Simulation summary

## [WF(OH)4(H2O)]⁻ anion in water, S = 1 state in an octahedral environment
B3LYP-D4/C-PCM with no outer waters results
length of the O–H bond to the most positive H atom: 0.972 Å
ZPE: 203.3 kJ/mol
number of atoms directly bonded to the tungsten atom: 6

## [CeF4(H2O)3]⁻ anion in water, distorted capped trigonal prismatic, doublet
B3LYP-D4/C-PCM with no outer waters results
length of the O–H bond to the most positive H atom: 0.970 Å
ZPE: 198.3 kJ/mol
number of atoms directly bonded to the cerium atom: 7

## [CrBr(H2O)5]²⁺ in aqueous solution, quartet state, octahedral geometry
B3LYP-D4/C-PCM with no outer waters results
length of the O–H bond to the most positive H atom: 0.975 Å
ZPE: 336.0 kJ/mol
number of atoms directly bonded to the chromium atom: 6

## [MoO(C3H2O4)(H2O)3](aq), distorted octahedral, singlet, ligand bound by 2 carboxyl O; ligand, in any protonation state: malonate
B3LYP-D4/C-PCM with no outer waters results
length of the O–H bond to the most positive H atom: 0.972 Å
ZPE: 347.3 kJ/mol
number of atoms directly bonded to the molybdenum atom: 6

## aqueous [Ge(C2O4)(H2O)], distorted trigonal pyramidal, singlet, ligand bound by 2 carboxyl O; ligand, in any protonation state: oxalate
B3LYP-D4/C-PCM with no outer waters results
length of the O–H bond to the most positive H atom: 0.975 Å
ZPE: 134.0 kJ/mol
number of atoms directly bonded to the germanium atom: 3